Computed values

AlLa3Te6 (#36) / r²SCAN+rVV10 and r²SCAN / mean longitudinal optical phonon energy: 21 meV